First-principles data

In2O3 (cubic, Ia-3) with 4.17% F occupancy of the O sublattice (1.9×10²¹ cm⁻³), periodic dopants in charge state q = 0, undoped lattice parameters from r2SCAN, w/o SOC | TASK on r2SCAN geometries (remark: not checked against measurements) | doping shift ΔEv of the lowest-energy component of the split VB edge: -0.101 eV | spectral weight in the lowest-energy level arising from valence band edge splitting: 36 % | Ev(doped) − Ev(undoped) for the second-lowest sublevel of the split edge: -0.021 eV | spectral weight carried by the second-lowest component of the split valence band maximum: 59 %